Calculated properties

Calculations on Cl on O's site in amorphous InGaZnO4 of low density (4.75 g/cm³) (charge +1, as a chloride ion, with Cl bonded to Ga at 2.33 Å, Zn at 2.41 Å, In at 2.68 Å, In at 2.86 Å) with r²SCAN (remark: a learned potential made the glass) yield an ω$_{max}$ of the defect (harmonic, host fixed) of 264 1/cm and a Bader charge on that Cl atom of -0.67 e.